We ran DFT (r2SCAN) on an O atom (bonded to 1 In, 2 Ga and 1 Zn; 2.59 Å from the defect) at interstitial H (charge -1; as H on metal; nearest metals Zn at 1.6 Å, Zn at 1.7 Å, In at 3.2 Å, In at 3.2 Å and Ga at 3.3 Å) in InGaZnO₄ in the amorphous phase (remark: not checked against measurements; a learned potential made the glass; usually not the lowest form at this charge; without the cell's charged background, about 0.2 eV higher per unit of positive charge; with the core hole its sign may differ) and found that its ΔEB(O 1s, initial state) with respect to the pristine-film O average is 0.12 eV and its change in the atom's initial-state O 1s binding energy on introducing the defect is -0.15 eV.